1. In2AlNAs2 (P3m1): HSEsol N(E) within ~0.2 eV of E_F 0.078 states/eV per atom
2. Ti₄BiN₂S (112̄0) surface (P6̄m2), 6.4 Å thick film: r²SCAN N(E) within ~0.2 eV of E_F 0.620 states/eV per atom
3. LaCoZn (P-62m), (10-10) surface, 12.1 Å film: GGA-PBEsol N(E) within ~0.2 eV of E_F 0.672 states/eV per atom
4. LaAu3Ge (Cm), (010) surface, 13.0 Å film: v2-sregTM N(E) within ~0.2 eV of E_F 0.461 states/eV per atom